Computed values

compound	space group	functional	C13 [GPa]	C33 [GPa]	C44 [GPa]	direction-averaged ω_p [eV]	ab-plane unscreened plasma frequency [eV]	Drude ħω_p (c-axis component) [eV]
AgNiGaAl	#99	DFT (PBEsol)	116.5	127.2	39.65	6.903	6.834	7.039